First-principles data

Ni8ZnSi2 (space group C2/m) | DFT-r2SCAN | unscreened plasma energy of free electrons: 4.20 eV | least unscreened plasma energy over polarisations: 3.95 eV | lowest plasmon: 18.54 eV | plasmonic quality −ε1/ε2 at 633 nm: 0.49 | sunlight absorbed by an opaque piece: 36 % | daylight through a 10 nm film: 30 %
Ba2Pd2Sb (space group C2/c) | r2SCAN+rVV10 | unscreened plasma energy of free electrons: 1.91 eV | least unscreened plasma energy over polarisations: 1.21 eV | lowest plasmon: 9.47 eV | sunlight absorbed by an opaque piece: 56 % | daylight through a 10 nm film: 37 % | width of hyperbolic range: 0.00 eV
orthorhombic PtGe | DFT-r2SCAN | unscreened plasma energy of free electrons: 4.54 eV | least unscreened plasma energy over polarisations: 4.27 eV | lowest plasmon: 19.15 eV | sunlight absorbed by an opaque piece: 46 % | daylight through a 10 nm film: 21 % | width of hyperbolic range: 0.00 eV
Sc2Ir5GaSi2 (space group P4/mbm) | DFT-r2SCAN | unscreened plasma energy of free electrons: 4.07 eV | least unscreened plasma energy over polarisations: 1.88 eV | lowest plasmon: 20.11 eV | sunlight absorbed by an opaque piece: 44 % | daylight through a 10 nm film: 27 % | width of hyperbolic range: 0.07 eV
Sc3ZrCo4 (space group P4/mmm) | DFT-r2SCAN | unscreened plasma energy of free electrons: 4.61 eV | least unscreened plasma energy over polarisations: 4.54 eV | lowest plasmon: 14.05 eV | sunlight absorbed by an opaque piece: 50 % | daylight through a 10 nm film: 24 % | width of hyperbolic range: 0.00 eV
Y3PtGa3Sn2 (space group P-62m) | DFT-r2SCAN | unscreened plasma energy of free electrons: 3.68 eV | least unscreened plasma energy over polarisations: 3.53 eV | lowest plasmon: 14.17 eV | sunlight absorbed by an opaque piece: 46 % | daylight through a 10 nm film: 17 % | width of hyperbolic range: 0.00 eV
Ba3SrPd (space group Pm-3m) | DFT-r2SCAN | unscreened plasma energy of free electrons: 2.46 eV | lowest plasmon: 5.34 eV | plasmonic quality −ε1/ε2 at 633 nm: 0.94 | sunlight absorbed by an opaque piece: 45 % | daylight through a 10 nm film: 60 % | mean interband ε2 from 800 to 2500 nm: 24
Sc2ZnGa3 (space group P3m1) | DFT-r2SCAN | unscreened plasma energy of free electrons: 3.28 eV | least unscreened plasma energy over polarisations: 1.85 eV | lowest plasmon: 14.44 eV | sunlight absorbed by an opaque piece: 45 % | daylight through a 10 nm film: 22 % | width of hyperbolic range: 0.00 eV
alpha-CeAl3 (space group P6_3/mmc) | DFT-r2SCAN | unscreened plasma energy of free electrons: 2.75 eV | least unscreened plasma energy over polarisations: 2.02 eV | lowest plasmon: 13.79 eV | plasmonic quality −ε1/ε2 at 633 nm: 0.17 | sunlight absorbed by an opaque piece: 40 % | daylight through a 10 nm film: 21 %; vs measured: CeAl3 (phase not stated): plasma energy = 4 eV (10 K, Drude, unrenormalised, above coherence temperature, optical conductivity)
PuSe (space group R-3m) | DFT-r2SCAN | unscreened plasma energy of free electrons: 0.97 eV | least unscreened plasma energy over polarisations: 0.54 eV | lowest plasmon: 12.77 eV | plasmonic quality −ε1/ε2 at 633 nm: 0.18 | sunlight absorbed by an opaque piece: 54 % | daylight through a 10 nm film: 55 %
Fe4NiPt5 (space group P4/mmm) | DFT-r2SCAN | unscreened plasma energy of free electrons: 6.50 eV | least unscreened plasma energy over polarisations: 5.53 eV | lowest plasmon: 23.29 eV | sunlight absorbed by an opaque piece: 35 % | daylight through a 10 nm film: 15 % | width of hyperbolic range: 0.00 eV
Ba5AuBi2O (space group P4/mmm) | r2SCAN+rVV10 | unscreened plasma energy of free electrons: 1.63 eV | least unscreened plasma energy over polarisations: 0.47 eV | lowest plasmon: 7.61 eV | sunlight absorbed by an opaque piece: 69 % | daylight through a 10 nm film: 48 % | width of hyperbolic range: 0.22 eV